DFT results

When a (10-10) film of Mo2GaC (about 8 Å thick) is calculated with HSE06, the average DOS within approximately ±0.2 eV of the Fermi level is 0.564 states/eV per atom.

We ran HSE06 on the Al4Fe5Ga(110) surface [P4/mmm] (8.1 Å thick film) and found that its average DOS within approximately ±0.2 eV of the Fermi level is 0.260 states/eV per atom, its DOS spin polarization near EF is 14.98 % and its max. atomic spin moment ms is 2.885 Bohr magnetons.